First-principles data

A Zn atom (bonded to 4 O; 2.10 Å from the defect) at an O vacancy holding one H (charge +1; as H on metal; the missing O was bonded to 1 Ga and 3 Zn; nearest metals Ga at 1.8 Å, Zn at 2.1 Å, Zn at 2.3 Å, Zn at 2.8 Å and Zn at 2.9 Å) in amorphous InGaZnO4 generated with a cooling rate of 270 K/ps was studied in r²SCAN (remark: such values missed their lab check; a learned potential made the glass), where its quadrupole coupling C_Q of ⁶⁷Zn equals 36.2 MHz and its field-gradient asymmetry η equals 0.53.